With HSE06, we obtain for Ge on Y's site next to a vacancy of O in cubic Y2O3 (space group Ia-3) (in its lowest form at each charge) (remark: not checked against measurements) a change in formation energy at a hydrostatic volume change of +1.5% (charge +3, Fermi level at the valence band top) of 74 meV, a change in formation energy at +2% biaxial strain in the (001) plane in the most favourable orientation (charge +3, Fermi level at the valence band top) of 204 meV, a change in formation energy at -1% strain under uniaxial stress along [110] in the most favourable orientation (charge +3, Fermi level at the valence band top) of -59 meV and a change in formation energy at +1% strain under uniaxial stress along [110] in the most favourable orientation (charge +3, Fermi level at the valence band top) of -4 meV.

Calculations on a N–Ga defect pair (N_O–Gaᵢ) in beta-gallium sesquioxide (space group C2/m, #12) (energetically preferred configuration in each charge state) with HSE06 (remark: a charge isn't stable at this strain; not checked against measurements) yield a change in formation energy at a hydrostatic volume change of +1.5% (charge 0) of -368 meV, a change in formation energy at +2% biaxial strain in the (001) plane (charge 0) of -579 meV and a change in formation energy at +1% strain under uniaxial stress along [100] (charge 0) of -66 meV.

Calculations on a Ca–Ta defect pair (CaHf–TaHf) in monoclinic hafnium(IV) oxide (space group P2₁/c, #14) (energetically preferred configuration in each charge state) with HSE06 (remark: the pair may not be bound; the supercell may bias an open shell's anisotropy; not checked against measurements) yield a change in formation energy at a hydrostatic volume change of +1.5% (charge -3, Fermi level at the valence band top) of -188 meV, a change in formation energy at -2% biaxial strain in the (001) plane (charge -3, Fermi level at the valence band top) of 546 meV, a change in formation energy at +2% biaxial strain in the (001) plane (charge -3, Fermi level at the valence band top) of -487 meV, a change in formation energy at -1% strain under uniaxial stress along [100] (charge -3, Fermi level at the valence band top) of 176 meV and a change in formation energy at +1% strain under uniaxial stress along [100] (charge -3, Fermi level at the valence band top) of -176 meV.